Simulation summary

crystal & system & functional & remark & result \\
\hline
protolytic elimination of CH$_{3}$CHCH$_{2}$ from Rh(CH$_{2}$CHCH$_{2}$)(CO)$_{2}$ + CH$_{3}$CH$_{2}$OH to form Rh(CH$_{3}$CH$_{2}$O)(CO)$_{2}$ in the gas phase & - & r2SCAN-D4//ωB97X-D3(BJ) & the same calculation in ωB97M-V missed its lab check on transition metals' reaction enthalpies & molar reaction enthalpy Δ$_{r}$H at T = 298 K 69.9 kJ/mol \\
the gas-phase protolysis Ni(acac)2 + HN(CH3)2 → Ni(N(CH3)2)(acac) + Hacac & Hacac: acetylacetone (enol), acac: acetylacetonate & PW6B95-D3(BJ)//ωB97X-D3(BJ) & the same calculation in ωB97M-V missed its lab check on transition metals' reaction enthalpies; a ground state's spin is unsure & molar reaction enthalpy Δ$_{r}$H at T = 298 K 109.3 kJ/mol \\
the gas-phase abstraction Rh(MeCp)(chd) + NH2 → Rh(cyclo[CH2CHCHCHCHCH])(MeCp) + NH3 & chd: 1,3-cyclohexadiene & PBE0-D3(BJ)//ωB97X-D3(BJ) & the same calculation in ωB97M-V missed its lab check on transition metals' reaction enthalpies & molar reaction enthalpy Δ$_{r}$H at T = 298 K -99.3 kJ/mol \\
the gas-phase reaction MoOCl4 + Si(CH3)(OSiH3)3 → Mo(OSi(OSiH3)3)(CH3)Cl4 & second reactant: a molecular model of a methyl; surface modeled: a low-k organosilicate & PW6B95-D3(BJ)//ωB97X-D3(BJ) & not checked against measurements; the new group bends back onto the metal, which a surface may not allow & molar reaction enthalpy Δ$_{r}$H at T = 298 K 1.4 kJ/mol \\
gas-phase ligand exchange Ru(acac)2(CO)2 + SiH2I2 → Ru(acac)I(CO)2 + SiH2IOC(CH3)(CHC(CH3)(O)) & acac: acetylacetonate & ωB97M-V//ωB97X-D3(BJ) & not checked against measurements & molar reaction enthalpy Δ$_{r}$H at T = 298 K 30.5 kJ/mol; free enthalpy of reaction Δ$_{r}$G at 100 °C and 1 bar 22.3 kJ/mol; free enthalpy of reaction Δ$_{r}$G at 200 °C and 1 bar 19.8 kJ/mol; free enthalpy of reaction Δ$_{r}$G at 300 °C and 1 bar 17.3 kJ/mol; free enthalpy of reaction Δ$_{r}$G at 400 °C and 1 bar 14.7 kJ/mol \\
silylation Co(acac)2 + SiHCl$_{3}$ → Co(SiCl$_{3}$)(acac) + acacH in the gas phase & Hacac: acetylacetone (enol), acac: acetylacetonate & PW6B95-D3(BJ)//ωB97X-D3(BJ) & not checked against measurements & molar reaction enthalpy Δ$_{r}$H at T = 298 K 149.1 kJ/mol \\
gas-phase oxidative addition TaHCp2 + GeH4 → TaH2(GeH3)Cp2 & - & PW6B95-D3(BJ)//ωB97X-D3(BJ) & the same calculation in ωB97M-V missed its lab check on transition metals' reaction enthalpies; strong spin-orbit coupling is left out & molar reaction enthalpy Δ$_{r}$H at T = 298 K -167.2 kJ/mol \\
the gas-phase reaction MoCp2 + Si(OH)2(OSiH3)2 → MoH(OSi(OH)(OSiH3)2)Cp2 & second reactant: a molecular model of a geminal silanol; surface modeled: silica & PW6B95-D3(BJ)//ωB97X-D3(BJ) & not checked against measurements & molar reaction enthalpy Δ$_{r}$H at T = 298 K -132.8 kJ/mol \\